[PBEsol] zinc-blende InAs in F-43m, interstitial Zn, charge +2 (remark: the host's gap nearly or wholly closes in this functional): k_stretch(Zn–As) for the 4 nearest As atoms = 1.5 eV/Å², k_stretch(Zn–In) for the 6 nearest In atoms = 1.2 eV/Å²